Calculated properties

zinc-blende indium bismuthide | r²SCAN+rVV10 | G 16 GPa | Young modulus 43 GPa
nickel pyrophosphate (space group P-31m) | r²SCAN+U | G 62 GPa | Young modulus 162 GPa
zinc thioaluminate (space group P1) | r2SCAN meta-GGA | G 15 GPa | Young modulus 36 GPa
CoPd5Ge2Si (space group Amm2) | r2SCAN meta-GGA | G 48 GPa | Young modulus 131 GPa
Fe4Al4Ge (space group P4/m) | r2SCAN meta-GGA | G 64 GPa | Young modulus 157 GPa
Zr2TaTc4C3 (space group I4/mmm) | r2SCAN meta-GGA | G 133 GPa | Young modulus 344 GPa
barium yttrium gold selenide BaYAuSe3 (space group Cmcm) | r²SCAN+rVV10 | G 26 GPa | Young modulus 67 GPa
magnesium nickel iron oxide Mg3Ni3Fe2O9 (space group P31m) | r²SCAN+U | G 104 GPa | Young modulus 260 GPa
BaMgAsF (space group P4/nmm) | r²SCAN+rVV10 | G 31 GPa | Young modulus 77 GPa
vanadium dioxide (space group Pmn21) | r²SCAN+U | G 95 GPa | Young modulus 251 GPa
Sc3Ir3SiP2 (space group P-62m) | r2SCAN meta-GGA | G 113 GPa | Young modulus 285 GPa
barium vanadium chromium arsenide Ba2V3CrAs4 (space group P42/mcm) | r2SCAN meta-GGA | G 34 GPa | Young modulus 85 GPa